Q: What does PBEsol (partly with r2SCAN force constants) + T-matrix and Boltzmann transport give for In replacing C (In_C) in β-SiC (defect density 1e20 cm-3, +2 charge state, 3 unpaired spins, electron-phonon scattering not included) (remark: the same calculation in r2SCAN missed its lab check on dopants that give free carriers; leaves out scattering by the defect's spin or reorientation; may not be converged in the phonon mesh; from a small supercell, whose images affect the defect strongly)?
A: The lattice thermal conductivity at room temperature with defect scattering from the mass difference only is 182 W m-1 K-1.